Simulation summary

RhLaGe₂ [Cmcm], relaxed using the r2SCAN functional, c the shortest axis and b the longest by LAK + Boltzmann transport with a constant mean free path (remark: the same calculation in r2SCAN missed its lab check; so anisotropic that a polycrystal's value can lie far from the mean) → apparent carrier density from the size of the mean Hall coefficient at 295 K 3.22 ×10²² cm⁻³, Hall mobility at 295 K per nm of mean free path 1.30 cm²/(V s)